Relaxed structures from a DFT study of these cases:
- a 2-atom Bi cluster on Si(111), with one CH3 on each top Si atom
- a single Bi adatom on Si(111), with one CH3 on each top Si atom
- a 3-atom Bi cluster on Si(111), with one CH3 on each top Si atom
- a 4-atom Bi cluster on Si(111), with one CH3 on each top Si atom
- a 5-atom Bi cluster on Si(111), with one CH3 on each top Si atom
- a 6-atom Bi cluster on Si(111), with one CH3 on each top Si atom

They can include metastable forms and reference structures, such as a clean host or a free molecule. Learned potentials proposed many of the starting structures, and made any amorphous part.

A slab (Bi5C9H36Si54, net moment 1 μB), relaxed in rev-vdW-DF2 with the first 27 atoms held:
104
Lattice="11.531 0 0 -5.7655 9.9861 0 0 0 29.4" pbc="T T F"
H 1.919 1.111 2
H 5.762 1.111 2
H 9.606 1.111 2
H -0.003 4.44 2
H 3.841 4.44 2
H 7.684 4.44 2
H -1.925 7.769 2
H 1.919 7.769 2
H 5.762 7.769 2
Si 1.919 1.111 3.496
Si 5.762 1.111 3.496
Si 9.606 1.111 3.496
Si -0.003 4.44 3.496
Si 3.841 4.44 3.496
Si 7.684 4.44 3.496
Si -1.925 7.769 3.496
Si 1.919 7.769 3.496
Si 5.762 7.769 3.496
Si 3.841 0.002 4.28
Si 7.684 0.002 4.28
Si 11.528 0.002 4.28
Si 1.919 3.33 4.28
Si 5.762 3.33 4.28
Si 9.606 3.33 4.28
Si -0.003 6.659 4.28
Si 3.841 6.659 4.28
Si 7.684 6.659 4.28
Si 3.84 0.002 6.636
Si 7.685 0.002 6.635
Si 11.527 0.003 6.636
Si 1.918 3.33 6.637
Si 5.762 3.33 6.637
Si 9.607 3.33 6.635
Si -0.003 6.659 6.636
Si 3.841 6.659 6.637
Si 7.684 6.659 6.637
Si -0.003 2.221 7.433
Si 3.84 2.221 7.43
Si 7.685 2.221 7.427
Si -1.925 5.548 7.426
Si 1.919 5.549 7.43
Si 5.762 5.55 7.43
Si -3.848 8.88 7.426
Si -0.002 8.879 7.425
Si 3.841 8.879 7.428
Si -0.002 2.222 9.792
Si 3.838 2.223 9.788
Si 7.686 2.221 9.784
Si -1.924 5.548 9.781
Si 1.919 5.548 9.788
Si 5.763 5.55 9.788
Si -3.847 8.88 9.781
Si -0.003 8.879 9.78
Si 3.842 8.88 9.785
Si 1.92 1.11 10.586
Si 5.762 1.113 10.572
Si 9.606 1.112 10.583
Si -0.004 4.442 10.586
Si 3.841 4.441 10.585
Si 7.685 4.439 10.578
Si -1.925 7.768 10.565
Si 1.919 7.769 10.575
Si 5.763 7.77 10.578
C 1.923 1.106 12.504
C 5.767 1.107 12.488
C 9.606 1.11 12.501
C -0.01 4.449 12.504
C 3.841 4.44 12.502
C 7.688 4.433 12.493
C -1.928 7.77 12.475
C 1.916 7.768 12.491
C 5.763 7.774 12.494
H 2.55 0.292 12.896
H 6.414 0.302 12.866
H 10.233 0.297 12.893
H 4.756 0.945 12.888
H 0.905 0.967 12.898
H 8.588 0.974 12.895
H 2.313 2.054 12.9
H 6.143 2.06 12.889
H 9.996 2.059 12.895
H 0.61 3.634 12.904
H 4.467 3.626 12.896
H 8.322 3.625 12.886
H -1.032 4.321 12.891
H 2.822 4.303 12.895
H 6.672 4.291 12.889
H 0.382 5.398 12.897
H 4.232 5.388 12.898
H 8.072 5.385 12.89
H -1.269 6.989 12.879
H 2.55 6.962 12.889
H 6.396 6.965 12.888
H -2.938 7.591 12.872
H 0.898 7.618 12.879
H 4.748 7.632 12.891
H -1.582 8.736 12.87
H 2.294 8.722 12.885
H 6.153 8.724 12.888
Bi -0.014 8.926 15.882
Bi -3.758 6.669 16.002
Bi -0.866 6.096 16.623
Bi -2.916 9.499 16.609
Bi -0.945 8.376 18.657

A slab (Bi6C9H36Si54), relaxed in r2SCAN+rVV10 with the first 27 atoms held:
105
Lattice="11.531 0 0 -5.7655 9.9861 0 0 0 29.4" pbc="T T F"
H 1.919 1.111 2
H 5.762 1.111 2
H 9.606 1.111 2
H -0.003 4.44 2
H 3.841 4.44 2
H 7.684 4.44 2
H -1.925 7.769 2
H 1.919 7.769 2
H 5.762 7.769 2
Si 1.919 1.111 3.496
Si 5.762 1.111 3.496
Si 9.606 1.111 3.496
Si -0.003 4.44 3.496
Si 3.841 4.44 3.496
Si 7.684 4.44 3.496
Si -1.925 7.769 3.496
Si 1.919 7.769 3.496
Si 5.762 7.769 3.496
Si 3.841 0.002 4.28
Si 7.684 0.002 4.28
Si 11.528 0.002 4.28
Si 1.919 3.33 4.28
Si 5.762 3.33 4.28
Si 9.606 3.33 4.28
Si -0.003 6.659 4.28
Si 3.841 6.659 4.28
Si 7.684 6.659 4.28
Si 3.839 -0.001 6.629
Si 7.683 0.001 6.631
Si 11.527 -0.001 6.629
Si 1.918 3.329 6.629
Si 5.762 3.329 6.63
Si 9.604 3.329 6.63
Si -0.005 6.659 6.63
Si 3.841 6.659 6.63
Si 7.683 6.657 6.628
Si -0.005 2.218 7.407
Si 3.84 2.219 7.409
Si 7.683 2.219 7.415
Si -1.927 5.549 7.411
Si 1.918 5.55 7.408
Si 5.762 5.548 7.412
Si -3.848 8.874 7.411
Si -0.005 8.878 7.413
Si 3.84 8.877 7.413
Si -0.005 2.215 9.756
Si 3.839 2.216 9.758
Si 7.683 2.219 9.767
Si -1.928 5.549 9.761
Si 5.762 5.548 9.763
Si 1.917 5.55 9.758
Si -3.849 8.871 9.761
Si -0.006 8.878 9.765
Si 3.839 8.877 9.765
Si 1.917 1.105 10.538
Si -0.005 4.436 10.533
Si 3.838 4.436 10.538
Si 1.916 7.768 10.55
Si 5.759 1.111 10.554
Si 9.605 1.11 10.553
Si 7.683 4.439 10.554
Si -1.926 7.767 10.554
Si 5.759 7.766 10.554
C 1.913 1.104 12.441
C 0.003 4.444 12.439
C 3.842 4.439 12.445
C 5.753 1.117 12.462
C 9.611 1.116 12.461
C 7.688 4.441 12.462
C -1.925 7.767 12.461
C 1.914 7.772 12.455
C 5.757 7.763 12.462
H 2.527 0.294 12.84
H 0.9 0.978 12.831
H 4.737 1.012 12.849
H 2.303 2.043 12.838
H 10.028 2.048 12.847
H 0.62 3.633 12.833
H 4.457 3.625 12.834
H -1.008 4.324 12.837
H 2.832 4.318 12.844
H 0.406 5.385 12.817
H 4.242 5.38 12.828
H 0.901 7.657 12.847
H 2.319 8.707 12.847
H 6.351 0.296 12.86
H 10.212 0.293 12.854
H 8.599 1.01 12.855
H 6.164 2.051 12.851
H 8.293 3.62 12.851
H 6.676 4.328 12.855
H 8.097 5.375 12.851
H -1.318 6.948 12.854
H 6.362 6.942 12.852
H 2.516 6.954 12.854
H 4.743 7.646 12.85
H -2.938 7.653 12.852
H -1.518 8.702 12.852
H 6.162 8.696 12.857
Bi 0.407 2.722 15.96
Bi 3.414 2.772 15.984
Bi 0.358 5.774 15.989
Bi 3.364 5.823 16.009
Bi 1.89 2.731 18.585
Bi 1.844 5.781 18.613

A slab (Bi6C9H36Si54), relaxed in r2SCAN+rVV10 with the first 27 atoms held:
105
Lattice="11.531 0 0 -5.7655 9.9861 0 0 0 29.4" pbc="T T F"
H 1.919 1.111 2
H 5.762 1.111 2
H 9.606 1.111 2
H -0.003 4.44 2
H 3.841 4.44 2
H 7.684 4.44 2
H -1.925 7.769 2
H 1.919 7.769 2
H 5.762 7.769 2
Si 1.919 1.111 3.496
Si 5.762 1.111 3.496
Si 9.606 1.111 3.496
Si -0.003 4.44 3.496
Si 3.841 4.44 3.496
Si 7.684 4.44 3.496
Si -1.925 7.769 3.496
Si 1.919 7.769 3.496
Si 5.762 7.769 3.496
Si 3.841 0.002 4.28
Si 7.684 0.002 4.28
Si 11.528 0.002 4.28
Si 1.919 3.33 4.28
Si 5.762 3.33 4.28
Si 9.606 3.33 4.28
Si -0.003 6.659 4.28
Si 3.841 6.659 4.28
Si 7.684 6.659 4.28
Si 3.839 0.001 6.627
Si 7.684 0.002 6.628
Si 11.528 0 6.627
Si 1.919 3.33 6.627
Si 5.762 3.33 6.628
Si 9.605 3.33 6.628
Si -0.004 6.66 6.627
Si 3.842 6.66 6.627
Si 7.683 6.659 6.627
Si -0.004 2.219 7.406
Si 3.841 2.22 7.408
Si 7.684 2.22 7.413
Si -1.926 5.55 7.408
Si 5.763 5.548 7.411
Si 1.92 5.55 7.405
Si -3.847 8.876 7.411
Si -0.004 8.879 7.41
Si 3.841 8.879 7.41
Si -0.004 2.217 9.753
Si 3.84 2.216 9.757
Si 7.684 2.22 9.764
Si 5.764 5.548 9.761
Si -1.927 5.551 9.756
Si 1.921 5.552 9.752
Si -3.848 8.873 9.761
Si -0.004 8.88 9.759
Si 3.842 8.879 9.76
Si 1.917 1.107 10.541
Si -0.001 4.439 10.528
Si 3.84 4.437 10.538
Si 1.919 7.771 10.542
Si 5.761 1.111 10.552
Si 9.608 1.111 10.55
Si 7.687 4.439 10.552
Si -1.923 7.768 10.55
Si 5.761 7.766 10.553
C 1.913 1.113 12.445
C 0.004 4.446 12.433
C 3.837 4.439 12.446
C 1.917 7.774 12.447
C 5.753 1.115 12.46
C 9.612 1.117 12.457
C 7.691 4.44 12.46
C -1.922 7.764 12.457
C 5.755 7.763 12.46
H 2.524 0.301 12.846
H 0.902 0.998 12.841
H 4.737 1.008 12.846
H 6.163 2.048 12.85
H 10.031 2.049 12.843
H 2.312 2.053 12.832
H 0.609 3.627 12.828
H 4.439 3.618 12.84
H 8.295 3.618 12.85
H -1.009 4.338 12.828
H 2.823 4.331 12.838
H 0.418 5.381 12.816
H 4.247 5.376 12.83
H 8.101 5.373 12.85
H -1.314 6.944 12.845
H 2.515 6.952 12.845
H -2.934 7.647 12.849
H 4.741 7.647 12.848
H 0.904 7.662 12.839
H 2.327 8.706 12.841
H 6.352 0.293 12.857
H 10.21 0.294 12.853
H 8.599 1.015 12.852
H 6.678 4.328 12.853
H 6.36 6.942 12.852
H -1.515 8.697 12.852
H 6.16 8.696 12.856
Bi 3.013 2.795 15.992
Bi 0.012 3.026 15.974
Bi 3.255 5.835 15.98
Bi 0.254 6.067 15.955
Bi 1.497 2.932 18.597
Bi 1.733 5.968 18.581

A slab (Bi6C9H36Si54), relaxed in PBEsol with the first 27 atoms held:
105
Lattice="11.531 0 0 -5.7655 9.9861 0 0 0 29.4" pbc="T T F"
H 1.919 1.111 2
H 5.762 1.111 2
H 9.606 1.111 2
H -0.003 4.44 2
H 3.841 4.44 2
H 7.684 4.44 2
H -1.925 7.769 2
H 1.919 7.769 2
H 5.762 7.769 2
Si 1.919 1.111 3.496
Si 5.762 1.111 3.496
Si 9.606 1.111 3.496
Si -0.003 4.44 3.496
Si 3.841 4.44 3.496
Si 7.684 4.44 3.496
Si -1.925 7.769 3.496
Si 1.919 7.769 3.496
Si 5.762 7.769 3.496
Si 3.841 0.002 4.28
Si 7.684 0.002 4.28
Si 11.528 0.002 4.28
Si 1.919 3.33 4.28
Si 5.762 3.33 4.28
Si 9.606 3.33 4.28
Si -0.003 6.659 4.28
Si 3.841 6.659 4.28
Si 7.684 6.659 4.28
Si 3.84 0.001 6.625
Si 7.684 0.001 6.625
Si 11.528 0 6.625
Si 1.919 3.33 6.625
Si 5.763 3.329 6.625
Si 9.606 3.329 6.625
Si -0.003 6.659 6.625
Si 3.841 6.659 6.625
Si 7.684 6.657 6.624
Si -0.003 2.22 7.404
Si 3.841 2.22 7.405
Si 7.684 2.22 7.407
Si -1.925 5.549 7.405
Si 1.919 5.549 7.405
Si 5.763 5.548 7.406
Si -3.847 8.875 7.405
Si -0.004 8.878 7.406
Si 3.841 8.878 7.407
Si -0.002 2.217 9.75
Si 3.84 2.217 9.751
Si 7.684 2.218 9.755
Si -1.925 5.548 9.752
Si 1.919 5.55 9.752
Si 5.762 5.547 9.753
Si -3.847 8.873 9.752
Si -0.003 8.877 9.754
Si 3.84 8.877 9.754
Si 1.918 1.106 10.537
Si 5.761 1.11 10.543
Si 9.607 1.11 10.543
Si -0.002 4.436 10.535
Si 3.839 4.437 10.537
Si 7.685 4.438 10.541
Si -1.924 7.766 10.543
Si 1.918 7.769 10.542
Si 5.761 7.766 10.543
C 1.915 1.101 12.44
C 5.756 1.116 12.45
C 9.611 1.113 12.449
C 0.001 4.442 12.441
C 3.844 4.439 12.445
C 7.689 4.439 12.448
C -1.924 7.767 12.449
C 1.915 7.775 12.446
C 5.759 7.761 12.45
H 2.566 0.306 12.835
H 6.392 0.31 12.848
H 10.249 0.306 12.842
H 0.899 0.935 12.833
H 4.737 0.972 12.841
H 8.594 0.967 12.845
H 2.273 2.062 12.844
H 6.137 2.074 12.838
H 9.996 2.069 12.839
H 0.653 3.646 12.839
H 4.496 3.64 12.833
H 8.332 3.635 12.838
H -1.015 4.282 12.837
H 2.831 4.277 12.848
H 6.672 4.285 12.843
H 0.373 5.406 12.828
H 4.213 5.403 12.831
H 8.065 5.398 12.838
H -1.279 6.966 12.845
H 6.403 6.958 12.84
H -2.941 7.611 12.842
H 0.899 7.619 12.842
H 4.742 7.604 12.842
H -1.551 8.727 12.841
H 2.288 8.735 12.837
H 6.132 8.719 12.845
H 2.555 6.973 12.851
Bi 0.403 2.804 16.015
Bi 3.405 2.85 16.034
Bi 0.356 5.846 16.04
Bi 3.358 5.892 16.056
Bi 1.887 2.811 18.632
Bi 1.843 5.851 18.656

A slab (Bi6C9H36Si54), relaxed in rev-vdW-DF2 with the first 27 atoms held:
105
Lattice="11.531 0 0 -5.7655 9.9861 0 0 0 29.4" pbc="T T F"
H 1.919 1.111 2
H 5.762 1.111 2
H 9.606 1.111 2
H -0.003 4.44 2
H 3.841 4.44 2
H 7.684 4.44 2
H -1.925 7.769 2
H 1.919 7.769 2
H 5.762 7.769 2
Si 1.919 1.111 3.496
Si 5.762 1.111 3.496
Si 9.606 1.111 3.496
Si -0.003 4.44 3.496
Si 3.841 4.44 3.496
Si 7.684 4.44 3.496
Si -1.925 7.769 3.496
Si 1.919 7.769 3.496
Si 5.762 7.769 3.496
Si 3.841 0.002 4.28
Si 7.684 0.002 4.28
Si 11.528 0.002 4.28
Si 1.919 3.33 4.28
Si 5.762 3.33 4.28
Si 9.606 3.33 4.28
Si -0.003 6.659 4.28
Si 3.841 6.659 4.28
Si 7.684 6.659 4.28
Si 3.84 0 6.636
Si 7.684 0.001 6.637
Si 11.529 0 6.636
Si 1.919 3.33 6.636
Si 5.763 3.329 6.636
Si 9.606 3.33 6.636
Si -0.003 6.659 6.636
Si 3.842 6.659 6.636
Si 7.685 6.658 6.635
Si -0.003 2.219 7.426
Si 3.841 2.219 7.426
Si 7.684 2.22 7.431
Si -1.925 5.549 7.428
Si 5.764 5.549 7.428
Si 1.92 5.55 7.424
Si -3.847 8.875 7.428
Si -0.004 8.879 7.429
Si 3.842 8.878 7.429
Si -0.002 2.217 9.781
Si 3.841 2.217 9.781
Si 7.685 2.22 9.79
Si -1.925 5.549 9.785
Si 5.764 5.548 9.785
Si 1.919 5.551 9.779
Si -3.846 8.873 9.785
Si -0.004 8.878 9.786
Si 3.842 8.878 9.786
Si 1.919 1.106 10.572
Si 5.762 1.111 10.583
Si 9.608 1.11 10.583
Si -0.001 4.437 10.568
Si 3.84 4.438 10.568
Si 7.685 4.439 10.584
Si -1.923 7.767 10.584
Si 1.919 7.77 10.577
Si 5.762 7.766 10.584
C 1.917 1.106 12.485
C 5.757 1.115 12.501
C 9.613 1.115 12.5
C 0.009 4.443 12.482
C 3.843 4.441 12.484
C 7.69 4.441 12.502
C -1.921 7.766 12.501
C 1.918 7.773 12.491
C 5.759 7.763 12.501
H 2.557 0.305 12.883
H 6.381 0.303 12.9
H 10.239 0.302 12.896
H 0.902 0.953 12.879
H 4.738 0.984 12.892
H 8.596 0.983 12.897
H 2.289 2.061 12.883
H 6.149 2.066 12.892
H 10.009 2.065 12.889
H 0.649 3.639 12.876
H 4.482 3.635 12.874
H 8.321 3.63 12.894
H -1.006 4.296 12.882
H 2.829 4.293 12.884
H 6.673 4.301 12.899
H 0.393 5.399 12.868
H 4.223 5.397 12.871
H 8.078 5.392 12.894
H -1.289 6.957 12.894
H 2.546 6.963 12.89
H 6.389 6.952 12.895
H -2.937 7.625 12.896
H 0.902 7.632 12.886
H 4.741 7.622 12.893
H -1.535 8.718 12.895
H 2.305 8.724 12.885
H 6.145 8.713 12.899
Bi 0.368 2.804 16.09
Bi 3.401 2.851 16.101
Bi 0.32 5.885 16.116
Bi 3.354 5.931 16.124
Bi 1.874 2.811 18.728
Bi 1.829 5.885 18.753
